According to HLE17, NbV5 (space group P-3m1) (+1% uniaxial strain along [0001]) has an electronic density of states near the Fermi level (within about 0.2 eV) of 1.970 states/eV per atom.
According to MACE-MPA-0 (machine-learned potential), NiAgIr₃ (space group Cm) has a volume of 14 Å3/atom.
At the r²SCAN level, Pb₃Sn₃Se₂Te₄ (space group C2/m) (remark: doubtful: the gap is so narrow that the bands may be inverted) shows a harmonic mean of the directional hole effective masses of 0.064 m0.
According to GGA-PBEsol, In8AlGaP6Bi4 (space group C2) has a volume of 29 Å3/atom.
At the r²SCAN level, SrPtPb₆ (space group P4/mmm) shows an electronic density of states near the Fermi level (within about 0.2 eV) of 0.460 states/eV per atom.
At the GGA-PBEsol level, Mg₄Pb (space group P3̄m1) shows an electronic density of states near the Fermi level (within about 0.2 eV) of 0.386 states/eV per atom.
At the GGA-PBEsol level, CrNi6Si (space group P4/mmm) shows a volume of 11 Å3/atom.
According to GGA-PBEsol, HfTi2C2 (space group P3m1) (at 2.5 GPa) has a volume of 13 Å3/atom.